MnFe<sub>2</sub>B<sub>3</sub> (space group Cmcm, orthorhombic) by DFT (r2SCAN) → bulk modulus K 237 GPa
Hf<sub>4</sub>PdAu (space group Cmmm, orthorhombic) by DFT (r2SCAN) → shear modulus G 54 GPa, Young's modulus E 144 GPa
GdCd5AlSn5Sb3As9 (space group P1), (011) surface by DFT (r2SCAN) → E<sub>surf</sub> 0.5 J/m^2
In3GaO6 (space group Ia-3), (332) surface by DFT (r2SCAN) → E<sub>surf</sub> 1.1 J/m^2
olivine-type LiScSiO<sub>4</sub> (121) by DFT (r2SCAN) → E<sub>surf</sub> 1.3 J/m^2
Sr<sub>3</sub>In<sub>2</sub>O<sub>6</sub> (space group R-3c, rhombohedral) by DFT (r2SCAN) → ΔE<sub>f</sub> -2.5 eV atom⁻¹
Mg<sub>3</sub>B<sub>2</sub>N<sub>4</sub> (space group Ccce, orthorhombic) by DFT (r2SCAN) → density 1.93 g/cc, decomposition energy (negative if stable) 44 meV per atom, cohesive energy (E<sub>coh</sub>) 5.16 eV atom⁻¹
Sn<sub>7</sub>Te<sub>8</sub> (211) (space group P4/mmm, tetragonal) by r2SCAN+rVV10 → E<sub>surf</sub> 0.4 J/m^2